Within DFT (r2SCAN), Hf2Ni2Pd2InAl (space group P-4m2) is found to have a calculated band gap with spin-orbit coupling of 0.00 eV.
Within DFT (r2SCAN), SrMgPtGe2 (space group #119) is found to have a volume of 20.5 Å³ per atom.